Relaxed structures from a DFT study of the reaction O-H* + O-Sn(OH)3* → (O)2Sn(OH)2* + H2O (condensation; following O-H* + SnCl4 → O-SnCl3* + HCl and then O-SnCl3* + H2O → O-SnCl2(OH)* + HCl and then O-SnCl2(OH)* + H2O → O-SnCl(OH)2* + HCl and then O-SnCl(OH)2* + H2O → O-Sn(OH)3* + HCl; the grafted Sn is bonded to one O and one OH of the surface) on amorphous SiO2 with 4.1 OH per nm²

They can include metastable forms, forms that only their symmetry keeps from distorting, and reference structures, such as a clean host or a free molecule. Many lattices were held, and may come from another functional. Learned potentials proposed many of the starting structures, and made any amorphous part.

A slab (14 H, 63 O, 29 Si and 1 Sn atoms), relaxed in r2SCAN+rVV10 with the first 34 atoms held:
107
Lattice="12.0481 0 0 -0.1842 12.0409 0 0 0 25" pbc="T T F"
H 6.495 8.504 6
H 1.397 2.37 6.221
H 5.891 4.253 6.189
H 11.44 11.547 6.236
O 0.269 11.59 6.618
O 0.771 2.226 6.933
O 8.161 3.645 7.092
H 10.634 4.226 7.212
Si 6.606 3.958 7.436
Si 6.571 8.685 7.449
Si 0.771 0.764 7.654
O 7.192 10.182 7.744
H 2.94 4.14 7.884
Si 9.444 3.98 8.027
O 5.941 2.668 8.148
O 7.549 7.546 8.092
O 5.076 8.57 8.086
O 2.237 0.405 8.21
O 6.488 5.182 8.481
O 9.145 0.083 8.704
O 11.695 0.874 8.784
O 9.067 5.368 8.81
O 3.884 10.753 8.875
O 9.703 2.679 8.951
Si 7.654 6.183 8.968
Si 7.948 10.878 9
Si 3.326 0.06 9.346
Si 10.2 1.178 9.301
Si 4.285 9.267 9.312
O 8.806 9.659 9.647
O 2.968 8.441 9.835
O 6.863 11.426 10.101
O 5.329 9.28 10.562
O 2.308 11.819 10.685
Si 3.002 4.296 9.334
O 2.976 5.891 9.476
O 4.474 1.167 9.665
Si 5.363 2.524 9.674
O 4.38 3.756 9.987
O 1.802 3.579 10.16
O 7.318 6.435 10.529
Si 2.84 7.025 10.59
O 6.521 2.646 10.833
O 10.336 1.082 10.903
Si 9.215 9.473 11.206
O 1.412 6.799 11.329
O 10.712 9.985 11.442
O 11.738 3.246 11.581
O 4.14 7.025 11.576
Si 1.308 3.304 11.683
O 9.009 7.966 11.716
Si 7.114 11.478 11.701
O 9.056 3.165 11.8
Si 10.462 2.33 11.939
Si 4.961 8.4 11.911
Si 7.614 2.442 12.018
Si 7.658 7.092 11.961
Si 2.025 0.288 12.143
O 7.932 0.863 12.052
O 8.213 10.377 12.103
O 1.982 1.919 12.23
O 0.34 11.806 12.347
O 6.414 8.016 12.488
O 1.705 4.565 12.653
Si 11.477 10.548 12.748
O 5.871 11.279 12.721
Si 1.18 6.108 12.79
O 3.955 9.25 12.845
O 7.931 6.037 13.137
O 0.339 9.304 13.227
O 2.777 11.626 13.271
O 10.725 1.766 13.42
O 11.716 6.106 13.397
O 7.172 2.746 13.565
O 1.964 7.148 13.778
O 10.412 11.14 13.838
Si 3.36 10.268 13.956
Si 1.171 8.469 14.347
Si 5.953 11.219 14.366
Si 10.357 0.591 14.474
H 8.019 10.357 14.462
Si 8.205 6.391 14.718
O 8.774 0.843 14.775
Si 7.436 1.734 14.811
O 9.673 7.111 14.776
O 6.222 0.689 14.935
Si 11.198 6.618 14.874
O 2.274 9.509 14.891
O 7.148 10.236 14.862
O 4.573 10.646 14.941
H 7.076 8.314 15.164
O 7.096 7.366 15.36
O 0.066 7.887 15.371
O 8.193 4.993 15.49
O 11.225 0.656 15.818
O 11.384 5.406 15.94
O 7.412 2.561 16.245
H 10.957 1.403 16.392
H 10.918 3.536 16.392
O 10.242 2.954 16.784
H 11.01 5.641 16.826
H 6.726 2.329 16.885
Sn 8.723 4.155 17.152
O 9.715 5.697 17.982
O 7.451 3.69 18.574
H 9.958 5.554 18.903
H 7.376 4.384 19.237

A slab (14 H, 63 O, 29 Si and 1 Sn atoms), relaxed in r2SCAN+rVV10 with the first 34 atoms held:
107
Lattice="12.0481 0 0 -0.1842 12.0409 0 0 0 25" pbc="T T F"
H 6.495 8.504 6
H 1.397 2.37 6.221
H 5.891 4.253 6.189
H 11.44 11.547 6.236
O 0.269 11.59 6.618
O 0.771 2.226 6.933
O 8.161 3.645 7.092
H 10.634 4.226 7.212
Si 6.606 3.958 7.436
Si 6.571 8.685 7.449
Si 0.771 0.764 7.654
O 7.192 10.182 7.744
H 2.94 4.14 7.884
Si 9.444 3.98 8.027
O 5.941 2.668 8.148
O 7.549 7.546 8.092
O 5.076 8.57 8.086
O 2.237 0.405 8.21
O 6.488 5.182 8.481
O 9.145 0.083 8.704
O 11.695 0.874 8.784
O 9.067 5.368 8.81
O 3.884 10.753 8.875
O 9.703 2.679 8.951
Si 7.654 6.183 8.968
Si 7.948 10.878 9
Si 3.326 0.06 9.346
Si 10.2 1.178 9.301
Si 4.285 9.267 9.312
O 8.806 9.659 9.647
O 2.968 8.441 9.835
O 6.863 11.426 10.101
O 5.329 9.28 10.562
O 2.308 11.819 10.685
Si 3.002 4.296 9.334
O 2.976 5.891 9.476
O 4.475 1.167 9.665
Si 5.364 2.524 9.674
O 4.38 3.756 9.987
O 1.802 3.578 10.159
O 7.317 6.435 10.529
Si 2.84 7.025 10.59
O 6.52 2.646 10.834
O 10.336 1.081 10.903
Si 9.215 9.473 11.207
O 1.412 6.798 11.329
O 10.711 9.985 11.444
O 11.739 3.245 11.58
O 4.14 7.025 11.576
Si 1.308 3.303 11.683
O 9.01 7.966 11.715
Si 7.114 11.477 11.701
O 9.056 3.165 11.801
Si 10.462 2.329 11.939
Si 4.961 8.4 11.911
Si 7.614 2.441 12.019
Si 7.658 7.093 11.96
Si 2.025 0.287 12.143
O 7.932 0.862 12.053
O 8.212 10.377 12.103
O 1.982 1.918 12.231
O 0.34 11.805 12.346
O 6.414 8.016 12.488
O 1.706 4.564 12.653
Si 11.478 10.547 12.749
O 5.871 11.28 12.721
Si 1.182 6.107 12.791
O 3.956 9.25 12.845
O 7.933 6.039 13.137
O 0.341 9.303 13.226
O 2.776 11.626 13.271
O 10.727 1.764 13.419
O 11.718 6.104 13.399
O 7.173 2.744 13.568
O 1.966 7.147 13.778
O 10.416 11.138 13.842
Si 3.36 10.268 13.956
Si 1.173 8.468 14.347
Si 5.952 11.22 14.366
Si 10.36 0.59 14.475
H 8.019 10.36 14.466
Si 8.207 6.395 14.717
O 8.777 0.84 14.776
Si 7.44 1.731 14.813
O 9.677 7.111 14.777
O 6.223 0.69 14.935
Si 11.202 6.617 14.876
O 2.275 9.509 14.892
O 7.146 10.235 14.862
O 4.573 10.648 14.942
H 7.078 8.319 15.157
O 7.1 7.371 15.358
O 0.07 7.886 15.372
O 8.192 4.998 15.491
O 11.226 0.66 15.82
O 11.387 5.407 15.944
O 7.428 2.551 16.252
H 10.952 1.406 16.394
H 10.926 3.535 16.415
O 10.243 2.954 16.796
H 11.016 5.643 16.831
H 6.689 2.398 16.855
Sn 8.726 4.161 17.151
O 9.724 5.695 17.986
O 7.416 3.731 18.55
H 9.966 5.55 18.907
H 7.325 4.444 19.191

A slab (14 H, 63 O, 29 Si and 1 Sn atoms), relaxed in r2SCAN+rVV10 with the first 34 atoms held:
107
Lattice="12.0481 0 0 -0.1842 12.0409 0 0 0 25" pbc="T T F"
H 6.495 8.504 6
H 1.397 2.37 6.221
H 5.891 4.253 6.189
H 11.44 11.547 6.236
O 0.269 11.59 6.618
O 0.771 2.226 6.933
O 8.161 3.645 7.092
H 10.634 4.226 7.212
Si 6.606 3.958 7.436
Si 6.571 8.685 7.449
Si 0.771 0.764 7.654
O 7.192 10.182 7.744
H 2.94 4.14 7.884
Si 9.444 3.98 8.027
O 5.941 2.668 8.148
O 7.549 7.546 8.092
O 5.076 8.57 8.086
O 2.237 0.405 8.21
O 6.488 5.182 8.481
O 9.145 0.083 8.704
O 11.695 0.874 8.784
O 9.067 5.368 8.81
O 3.884 10.753 8.875
O 9.703 2.679 8.951
Si 7.654 6.183 8.968
Si 7.948 10.878 9
Si 3.326 0.06 9.346
Si 10.2 1.178 9.301
Si 4.285 9.267 9.312
O 8.806 9.659 9.647
O 2.968 8.441 9.835
O 6.863 11.426 10.101
O 5.329 9.28 10.562
O 2.308 11.819 10.685
Si 3.001 4.295 9.333
O 2.977 5.89 9.474
O 4.475 1.166 9.665
Si 5.363 2.524 9.674
O 4.379 3.755 9.987
O 1.8 3.577 10.157
O 7.318 6.44 10.528
Si 2.841 7.024 10.588
O 6.521 2.647 10.832
O 10.334 1.082 10.903
Si 9.215 9.476 11.207
O 1.412 6.796 11.326
O 10.71 9.991 11.446
O 11.739 3.244 11.582
O 4.141 7.024 11.574
Si 1.309 3.301 11.682
O 9.01 7.97 11.72
Si 7.112 11.478 11.701
O 9.054 3.165 11.801
Si 10.461 2.33 11.94
Si 4.959 8.4 11.91
Si 7.612 2.442 12.019
Si 7.657 7.097 11.96
Si 2.025 0.287 12.144
O 7.928 0.863 12.054
O 8.211 10.379 12.104
O 1.985 1.918 12.229
O 0.339 11.808 12.349
O 6.412 8.017 12.492
O 1.711 4.563 12.65
O 5.868 11.275 12.719
Si 1.185 6.104 12.787
O 3.95 9.248 12.843
Si 11.475 10.553 12.753
O 7.93 6.04 13.133
O 0.335 9.307 13.229
O 2.776 11.624 13.272
O 10.722 1.767 13.421
O 11.72 6.093 13.395
O 7.165 2.747 13.565
O 1.962 7.148 13.775
O 10.413 11.145 13.846
Si 3.358 10.265 13.956
Si 1.168 8.468 14.345
Si 5.951 11.213 14.364
Si 10.351 0.597 14.48
H 8.02 10.362 14.462
Si 8.202 6.368 14.717
O 8.766 0.845 14.775
Si 7.426 1.736 14.812
O 9.681 7.062 14.802
O 6.22 0.681 14.933
Si 11.215 6.594 14.878
O 2.271 9.507 14.891
O 7.149 10.23 14.858
O 4.574 10.637 14.94
H 7.089 8.309 15.152
O 7.125 7.367 15.381
O 0.062 7.882 15.366
O 8.146 4.968 15.48
O 11.212 0.669 15.828
O 11.435 5.391 15.947
O 7.382 2.57 16.241
H 10.952 1.429 16.39
H 10.924 3.569 16.374
O 10.254 2.985 16.774
H 11.057 5.619 16.832
H 6.822 2.209 16.942
Sn 8.715 4.151 17.151
O 9.738 5.647 18.018
H 9.262 6.486 18.032
O 7.492 3.626 18.59
H 7.706 4.077 19.414

A slab (14 H, 63 O, 29 Si and 1 Sn atoms), relaxed in r2SCAN+rVV10 with the first 34 atoms held:
107
Lattice="12.0481 0 0 -0.1842 12.0409 0 0 0 25" pbc="T T F"
H 6.495 8.504 6
H 1.397 2.37 6.221
H 5.891 4.253 6.189
H 11.44 11.547 6.236
O 0.269 11.59 6.618
O 0.771 2.226 6.933
O 8.161 3.645 7.092
H 10.634 4.226 7.212
Si 6.606 3.958 7.436
Si 6.571 8.685 7.449
Si 0.771 0.764 7.654
O 7.192 10.182 7.744
H 2.94 4.14 7.884
Si 9.444 3.98 8.027
O 5.941 2.668 8.148
O 7.549 7.546 8.092
O 5.076 8.57 8.086
O 2.237 0.405 8.21
O 6.488 5.182 8.481
O 9.145 0.083 8.704
O 11.695 0.874 8.784
O 9.067 5.368 8.81
O 3.884 10.753 8.875
O 9.703 2.679 8.951
Si 7.654 6.183 8.968
Si 7.948 10.878 9
Si 3.326 0.06 9.346
Si 10.2 1.178 9.301
Si 4.285 9.267 9.312
O 8.806 9.659 9.647
O 2.968 8.441 9.835
O 6.863 11.426 10.101
O 5.329 9.28 10.562
O 2.308 11.819 10.685
Si 3.014 4.295 9.328
O 3.011 5.892 9.453
O 4.47 1.165 9.66
Si 5.362 2.516 9.666
O 4.383 3.749 9.99
O 1.807 3.595 10.157
O 7.327 6.414 10.54
Si 2.854 7.018 10.567
O 6.53 2.623 10.797
O 10.35 1.092 10.902
Si 9.193 9.473 11.219
O 1.406 6.784 11.268
O 11.728 3.277 11.549
O 10.675 10.002 11.519
O 4.133 7.024 11.577
Si 1.296 3.308 11.671
O 9.002 7.958 11.72
Si 7.105 11.491 11.705
O 9.04 3.187 11.755
Si 10.447 2.364 11.91
Si 4.961 8.398 11.91
O 7.962 0.864 12.039
Si 7.611 2.438 11.992
Si 7.658 7.077 11.973
Si 2.012 0.279 12.144
O 8.173 10.361 12.107
O 1.951 1.915 12.222
O 0.335 11.785 12.379
O 6.406 7.993 12.49
O 1.687 4.572 12.651
Si 1.179 6.124 12.735
O 5.859 11.324 12.723
O 3.965 9.252 12.848
Si 11.42 10.585 12.831
O 7.94 6.048 13.184
O 11.71 6.145 13.336
O 2.769 11.621 13.27
O 10.7 1.842 13.404
O 0.219 9.318 13.379
O 7.121 2.776 13.499
O 1.962 7.175 13.709
O 10.373 11.243 13.904
Si 3.374 10.274 13.958
Si 1.176 8.457 14.371
Si 5.953 11.283 14.375
Si 10.31 0.716 14.501
H 8.041 10.477 14.541
Si 8.222 6.47 14.747
O 8.742 0.975 14.827
Si 7.373 1.861 14.842
Si 11.189 6.632 14.811
O 9.698 7.189 14.757
O 6.216 0.742 14.938
O 2.289 9.496 14.887
O 7.15 10.292 14.865
O 4.581 10.671 14.939
H 7.085 8.407 15.133
O 7.122 7.462 15.358
O 0.162 7.741 15.424
O 8.312 5.138 15.654
O 11.228 0.868 15.809
O 11.127 5.294 15.787
H 7.368 3.779 15.858
H 11.89 4.72 15.922
O 7.272 2.834 16.12
H 11.099 1.705 16.299
O 10.588 3.168 17.251
Sn 9.424 4.787 17.284
H 10.32 2.634 18.012
O 10.098 6.456 18.037
H 7.513 3.562 18.243
O 8.112 4.217 18.627
H 9.541 6.741 18.771

A slab (14 H, 63 O, 29 Si and 1 Sn atoms), relaxed in r2SCAN+rVV10 with the first 34 atoms held:
107
Lattice="12.0481 0 0 -0.1842 12.0409 0 0 0 25" pbc="T T F"
H 6.495 8.504 6
H 1.397 2.37 6.221
H 5.891 4.253 6.189
H 11.44 11.547 6.236
O 0.269 11.59 6.618
O 0.771 2.226 6.933
O 8.161 3.645 7.092
H 10.634 4.226 7.212
Si 6.606 3.958 7.436
Si 6.571 8.685 7.449
Si 0.771 0.764 7.654
O 7.192 10.182 7.744
H 2.94 4.14 7.884
Si 9.444 3.98 8.027
O 5.941 2.668 8.148
O 7.549 7.546 8.092
O 5.076 8.57 8.086
O 2.237 0.405 8.21
O 6.488 5.182 8.481
O 9.145 0.083 8.704
O 11.695 0.874 8.784
O 9.067 5.368 8.81
O 3.884 10.753 8.875
O 9.703 2.679 8.951
Si 7.654 6.183 8.968
Si 7.948 10.878 9
Si 3.326 0.06 9.346
Si 10.2 1.178 9.301
Si 4.285 9.267 9.312
O 8.806 9.659 9.647
O 2.968 8.441 9.835
O 6.863 11.426 10.101
O 5.329 9.28 10.562
O 2.308 11.819 10.685
Si 3.009 4.298 9.328
O 3.011 5.895 9.449
O 4.472 1.164 9.658
Si 5.358 2.519 9.663
O 4.377 3.748 9.989
O 1.798 3.601 10.153
O 7.332 6.417 10.542
Si 2.852 7.018 10.569
O 6.535 2.633 10.784
O 10.345 1.092 10.903
Si 9.199 9.478 11.217
O 1.408 6.787 11.273
O 10.68 10.017 11.498
O 11.732 3.269 11.558
O 4.138 7.022 11.571
Si 1.301 3.317 11.673
O 9.005 7.965 11.724
Si 7.106 11.489 11.702
O 9.046 3.183 11.766
Si 10.453 2.357 11.921
Si 4.961 8.397 11.908
O 7.951 0.867 12.036
Si 7.61 2.443 11.98
Si 7.662 7.082 11.974
Si 2.017 0.292 12.14
O 8.181 10.366 12.107
O 1.969 1.926 12.213
O 0.333 11.812 12.368
O 6.406 7.992 12.495
O 1.694 4.58 12.645
Si 1.179 6.129 12.744
O 5.859 11.309 12.715
O 3.961 9.254 12.84
Si 11.432 10.597 12.807
O 7.944 6.049 13.184
O 11.712 6.163 13.339
O 0.252 9.336 13.327
O 2.774 11.631 13.264
O 10.704 1.827 13.415
O 7.099 2.782 13.482
O 1.966 7.185 13.712
Si 3.371 10.279 13.948
O 10.383 11.235 13.89
Si 1.174 8.475 14.35
Si 5.949 11.267 14.365
Si 10.295 0.698 14.501
H 8.028 10.433 14.507
Si 8.256 6.432 14.747
O 8.719 0.964 14.796
Si 7.348 1.849 14.807
Si 11.226 6.61 14.845
O 9.716 7.173 14.773
O 6.195 0.733 14.914
O 2.285 9.51 14.88
O 7.143 10.276 14.86
O 4.579 10.659 14.934
H 7.063 8.323 15.162
O 7.15 7.391 15.419
O 0.146 7.808 15.41
O 8.373 5.093 15.655
O 11.155 0.826 15.851
H 7.433 3.746 15.9
O 11.33 5.357 15.857
O 7.268 2.795 16.112
H 10.853 1.526 16.461
H 8.889 2.562 17.023
Sn 9.848 4.781 17.014
O 9.794 2.848 17.264
H 0.289 5.109 18.016
H 8.428 6.461 18.173
O 9.243 6.007 18.419
O 11.58 4.751 18.502
H 11.329 5.415 19.161

A slab (12 H, 62 O, 29 Si and 1 Sn atoms), relaxed in r2SCAN+rVV10 with the first 34 atoms held:
104
Lattice="12.0481 0 0 -0.1842 12.0409 0 0 0 25" pbc="T T F"
H 6.495 8.504 6
H 1.397 2.37 6.221
H 5.891 4.253 6.189
H 11.44 11.547 6.236
O 0.269 11.59 6.618
O 0.771 2.226 6.933
O 8.161 3.645 7.092
H 10.634 4.226 7.212
Si 6.606 3.958 7.436
Si 6.571 8.685 7.449
Si 0.771 0.764 7.654
O 7.192 10.182 7.744
H 2.94 4.14 7.884
Si 9.444 3.98 8.027
O 5.941 2.668 8.148
O 7.549 7.546 8.092
O 5.076 8.57 8.086
O 2.237 0.405 8.21
O 6.488 5.182 8.481
O 9.145 0.083 8.704
O 11.695 0.874 8.784
O 9.067 5.368 8.81
O 3.884 10.753 8.875
O 9.703 2.679 8.951
Si 7.654 6.183 8.968
Si 7.948 10.878 9
Si 3.326 0.06 9.346
Si 10.2 1.178 9.301
Si 4.285 9.267 9.312
O 8.806 9.659 9.647
O 2.968 8.441 9.835
O 6.863 11.426 10.101
O 5.329 9.28 10.562
O 2.308 11.819 10.685
Si 3.007 4.296 9.33
O 2.998 5.892 9.461
O 4.472 1.164 9.66
Si 5.36 2.519 9.666
O 4.379 3.751 9.988
O 1.801 3.589 10.155
O 7.33 6.416 10.541
Si 2.845 7.021 10.576
O 6.529 2.63 10.801
O 10.343 1.089 10.903
Si 9.204 9.478 11.215
O 1.405 6.794 11.29
O 10.69 10.003 11.49
O 11.732 3.265 11.563
O 4.136 7.025 11.575
Si 1.302 3.312 11.677
O 9.005 7.966 11.721
Si 7.108 11.488 11.702
O 9.045 3.182 11.764
Si 10.452 2.354 11.921
Si 4.957 8.4 11.91
Si 7.611 2.442 11.993
Si 7.658 7.088 11.968
Si 2.018 0.287 12.144
O 7.949 0.866 12.05
O 8.187 10.368 12.104
O 1.967 1.921 12.22
O 0.336 11.802 12.372
O 6.406 7.999 12.49
O 1.696 4.577 12.645
O 5.86 11.307 12.714
Si 1.18 6.125 12.759
O 3.962 9.255 12.845
Si 11.438 10.581 12.803
O 7.943 6.061 13.185
O 0.256 9.324 13.334
O 2.777 11.628 13.267
O 10.693 1.824 13.416
O 11.714 6.149 13.36
O 7.134 2.782 13.509
O 1.968 7.177 13.728
O 10.372 11.217 13.872
Si 3.371 10.277 13.956
Si 1.177 8.468 14.366
Si 5.952 11.27 14.364
Si 10.314 0.677 14.495
H 8.038 10.453 14.497
Si 8.227 6.489 14.739
O 8.746 0.948 14.832
Si 7.381 1.838 14.828
O 9.715 7.167 14.796
O 6.214 0.734 14.917
Si 11.229 6.602 14.865
O 2.287 9.509 14.888
O 7.155 10.285 14.852
O 4.584 10.662 14.936
H 7.072 8.419 15.118
O 7.135 7.48 15.366
O 0.144 7.802 15.421
O 8.269 5.155 15.673
O 11.222 0.773 15.815
H 7.333 3.732 15.933
O 11.304 5.34 15.874
O 7.322 2.774 16.144
H 11.011 1.509 16.415
Sn 9.765 4.752 16.916
H 9.06 2.463 17.124
O 9.952 2.843 17.226
H 9.241 6.567 18.519
O 9.543 5.656 18.617

A slab (12 H, 62 O, 29 Si and 1 Sn atoms), relaxed in r2SCAN+rVV10 with the first 34 atoms held:
104
Lattice="12.0481 0 0 -0.1842 12.0409 0 0 0 25" pbc="T T F"
H 6.495 8.504 6
H 1.397 2.37 6.221
H 5.891 4.253 6.189
H 11.44 11.547 6.236
O 0.269 11.59 6.618
O 0.771 2.226 6.933
O 8.161 3.645 7.092
H 10.634 4.226 7.212
Si 6.606 3.958 7.436
Si 6.571 8.685 7.449
Si 0.771 0.764 7.654
O 7.192 10.182 7.744
H 2.94 4.14 7.884
Si 9.444 3.98 8.027
O 5.941 2.668 8.148
O 7.549 7.546 8.092
O 5.076 8.57 8.086
O 2.237 0.405 8.21
O 6.488 5.182 8.481
O 9.145 0.083 8.704
O 11.695 0.874 8.784
O 9.067 5.368 8.81
O 3.884 10.753 8.875
O 9.703 2.679 8.951
Si 7.654 6.183 8.968
Si 7.948 10.878 9
Si 3.326 0.06 9.346
Si 10.2 1.178 9.301
Si 4.285 9.267 9.312
O 8.806 9.659 9.647
O 2.968 8.441 9.835
O 6.863 11.426 10.101
O 5.329 9.28 10.562
O 2.308 11.819 10.685
Si 3.007 4.296 9.33
O 3.001 5.893 9.459
O 4.472 1.164 9.66
Si 5.36 2.519 9.666
O 4.379 3.75 9.989
O 1.801 3.592 10.157
O 7.332 6.415 10.541
Si 2.847 7.021 10.575
O 6.528 2.63 10.801
O 10.342 1.089 10.903
Si 9.203 9.477 11.215
O 1.406 6.793 11.286
O 10.69 10.004 11.489
O 11.732 3.265 11.562
O 4.136 7.024 11.574
Si 1.301 3.313 11.677
O 9.006 7.965 11.721
Si 7.108 11.488 11.703
O 9.044 3.182 11.764
Si 10.451 2.355 11.92
Si 4.959 8.399 11.91
Si 7.611 2.442 11.993
Si 7.66 7.086 11.969
Si 2.018 0.289 12.143
O 7.947 0.866 12.052
O 8.187 10.368 12.104
O 1.968 1.923 12.22
O 0.336 11.805 12.371
O 6.408 7.999 12.488
O 1.691 4.579 12.647
O 5.859 11.305 12.714
Si 1.177 6.128 12.756
O 3.962 9.255 12.845
Si 11.438 10.583 12.801
O 7.944 6.059 13.185
O 0.258 9.328 13.33
O 2.776 11.628 13.266
O 10.691 1.825 13.416
O 11.71 6.16 13.352
O 7.133 2.783 13.509
O 1.967 7.179 13.726
O 10.373 11.218 13.871
Si 3.372 10.277 13.955
Si 1.177 8.471 14.363
Si 5.952 11.269 14.364
Si 10.313 0.678 14.494
H 8.039 10.453 14.504
Si 8.219 6.494 14.741
O 8.746 0.949 14.833
Si 7.379 1.837 14.826
O 9.711 7.162 14.798
O 6.212 0.734 14.915
Si 11.227 6.608 14.859
O 2.287 9.51 14.887
O 7.155 10.286 14.855
O 4.584 10.662 14.936
H 7.072 8.426 15.127
O 7.117 7.481 15.349
O 0.142 7.806 15.418
O 8.258 5.157 15.677
O 11.22 0.777 15.815
H 7.323 3.73 15.935
O 11.318 5.337 15.859
O 7.317 2.772 16.144
H 11.001 1.513 16.413
Sn 9.765 4.765 16.889
H 9.047 2.475 17.102
O 9.941 2.85 17.212
O 9.469 5.824 18.489
H 10.245 5.878 19.059

A slab (12 H, 62 O, 29 Si and 1 Sn atoms), relaxed in r2SCAN+rVV10 with the first 34 atoms held:
104
Lattice="12.0481 0 0 -0.1842 12.0409 0 0 0 25" pbc="T T F"
H 6.495 8.504 6
H 1.397 2.37 6.221
H 5.891 4.253 6.189
H 11.44 11.547 6.236
O 0.269 11.59 6.618
O 0.771 2.226 6.933
O 8.161 3.645 7.092
H 10.634 4.226 7.212
Si 6.606 3.958 7.436
Si 6.571 8.685 7.449
Si 0.771 0.764 7.654
O 7.192 10.182 7.744
H 2.94 4.14 7.884
Si 9.444 3.98 8.027
O 5.941 2.668 8.148
O 7.549 7.546 8.092
O 5.076 8.57 8.086
O 2.237 0.405 8.21
O 6.488 5.182 8.481
O 9.145 0.083 8.704
O 11.695 0.874 8.784
O 9.067 5.368 8.81
O 3.884 10.753 8.875
O 9.703 2.679 8.951
Si 7.654 6.183 8.968
Si 7.948 10.878 9
Si 3.326 0.06 9.346
Si 10.2 1.178 9.301
Si 4.285 9.267 9.312
O 8.806 9.659 9.647
O 2.968 8.441 9.835
O 6.863 11.426 10.101
O 5.329 9.28 10.562
O 2.308 11.819 10.685
Si 3.007 4.291 9.334
O 2.983 5.886 9.482
O 4.474 1.168 9.666
Si 5.371 2.522 9.679
O 4.383 3.754 9.987
O 1.807 3.569 10.16
O 7.309 6.417 10.532
Si 2.846 7.025 10.588
O 6.519 2.659 10.842
O 10.368 1.083 10.899
Si 9.207 9.468 11.208
O 1.411 6.796 11.321
O 10.721 9.93 11.458
O 11.735 3.262 11.582
O 4.131 7.039 11.591
Si 1.303 3.289 11.676
O 9.003 7.954 11.697
Si 7.127 11.5 11.709
O 9.07 3.186 11.779
Si 10.461 2.335 11.927
Si 4.962 8.412 11.916
O 7.989 0.88 11.971
Si 7.632 2.445 12.016
Si 7.648 7.096 11.951
Si 2.013 0.267 12.142
O 8.209 10.377 12.099
O 1.948 1.897 12.235
O 0.347 11.736 12.337
O 6.415 8.028 12.474
O 1.704 4.549 12.654
Si 1.191 6.092 12.771
Si 11.491 10.484 12.761
O 5.901 11.384 12.768
O 3.988 9.272 12.871
O 7.913 6.081 13.168
O 0.318 9.228 13.289
O 2.754 11.614 13.28
O 10.722 1.763 13.411
O 11.716 6.098 13.375
O 7.235 2.727 13.568
O 1.99 7.101 13.776
O 10.456 11.089 13.857
Si 3.374 10.283 13.976
Si 10.364 0.55 14.435
Si 1.207 8.411 14.377
Si 5.95 11.353 14.425
O 8.763 0.69 14.651
Si 8.16 6.584 14.712
O 9.669 7.247 14.706
Si 11.136 6.639 14.808
H 8.017 10.644 14.8
Si 7.554 1.776 14.876
O 2.302 9.47 14.9
O 7.114 10.33 14.932
O 6.267 0.8 15.032
O 4.56 10.745 14.953
H 7.092 8.582 15.063
O 7.093 7.63 15.276
O 0.135 7.738 15.415
O 8.104 5.301 15.654
O 11.225 0.678 15.78
O 10.951 5.345 15.842
H 11.694 4.777 16.087
O 7.884 2.607 16.196
H 11.117 1.511 16.287
Sn 9.089 4.062 16.742
O 10.772 3.025 17.039
H 10.864 2.898 17.993
O 8.876 4.614 18.595
H 8.187 5.28 18.701

A slab (12 H, 62 O, 29 Si and 1 Sn atoms), relaxed in r2SCAN+rVV10 with the first 34 atoms held:
104
Lattice="12.0481 0 0 -0.1842 12.0409 0 0 0 25" pbc="T T F"
H 6.495 8.504 6
H 1.397 2.37 6.221
H 5.891 4.253 6.189
H 11.44 11.547 6.236
O 0.269 11.59 6.618
O 0.771 2.226 6.933
O 8.161 3.645 7.092
H 10.634 4.226 7.212
Si 6.606 3.958 7.436
Si 6.571 8.685 7.449
Si 0.771 0.764 7.654
O 7.192 10.182 7.744
H 2.94 4.14 7.884
Si 9.444 3.98 8.027
O 5.941 2.668 8.148
O 7.549 7.546 8.092
O 5.076 8.57 8.086
O 2.237 0.405 8.21
O 6.488 5.182 8.481
O 9.145 0.083 8.704
O 11.695 0.874 8.784
O 9.067 5.368 8.81
O 3.884 10.753 8.875
O 9.703 2.679 8.951
Si 7.654 6.183 8.968
Si 7.948 10.878 9
Si 3.326 0.06 9.346
Si 10.2 1.178 9.301
Si 4.285 9.267 9.312
O 8.806 9.659 9.647
O 2.968 8.441 9.835
O 6.863 11.426 10.101
O 5.329 9.28 10.562
O 2.308 11.819 10.685
Si 3.008 4.297 9.33
O 3.004 5.893 9.459
O 4.473 1.164 9.66
Si 5.36 2.519 9.666
O 4.379 3.749 9.989
O 1.8 3.595 10.156
O 7.33 6.416 10.541
Si 2.848 7.021 10.575
O 6.528 2.63 10.803
O 10.342 1.089 10.903
Si 9.203 9.477 11.214
O 1.406 6.793 11.284
O 10.69 10.003 11.488
O 11.731 3.264 11.562
O 4.136 7.025 11.576
Si 1.301 3.314 11.676
O 9.004 7.965 11.721
Si 7.108 11.488 11.703
O 9.045 3.182 11.764
Si 10.451 2.353 11.92
Si 4.958 8.401 11.91
Si 7.612 2.442 11.994
Si 7.658 7.088 11.969
Si 2.017 0.29 12.143
O 7.949 0.865 12.05
O 8.187 10.368 12.104
O 1.968 1.924 12.218
O 0.335 11.806 12.369
O 6.406 7.999 12.491
O 1.691 4.579 12.646
O 5.86 11.307 12.715
Si 1.178 6.127 12.754
O 3.962 9.257 12.845
Si 11.439 10.582 12.799
O 7.942 6.062 13.186
O 11.709 6.16 13.348
O 0.262 9.328 13.327
O 2.775 11.63 13.267
O 10.691 1.822 13.416
O 7.137 2.782 13.511
O 1.967 7.178 13.724
O 10.374 11.215 13.871
Si 3.371 10.28 13.955
Si 1.179 8.471 14.361
Si 5.952 11.271 14.365
Si 10.315 0.675 14.494
H 8.038 10.455 14.508
Si 8.227 6.488 14.741
O 8.747 0.943 14.832
Si 7.383 1.837 14.829
O 9.713 7.169 14.797
O 6.214 0.735 14.918
Si 11.229 6.608 14.855
O 2.288 9.51 14.887
O 7.152 10.284 14.855
O 4.583 10.665 14.936
H 7.068 8.415 15.12
O 7.133 7.477 15.369
O 0.141 7.809 15.415
O 8.275 5.154 15.674
O 11.223 0.77 15.814
H 7.343 3.729 15.936
O 11.316 5.34 15.856
O 7.326 2.772 16.146
H 11.013 1.51 16.412
Sn 9.782 4.753 16.904
H 9.07 2.465 17.118
O 9.963 2.844 17.215
H 9.31 6.583 18.506
O 9.57 5.659 18.605
